Calculated properties

Y2RhGa6 [No. 147] by r2SCAN+SOC -> N(E) within ~0.4 eV of E_F 0.512 states/eV per atom
Zr2TiAl [No. 225] by DFT-HSE06 -> N(E) within ~0.4 eV of E_F 0.499 states/eV per atom, spin polarization around the Fermi energy -35.74 %, largest local magnetic moment (spin contribution) 1.874 μ_B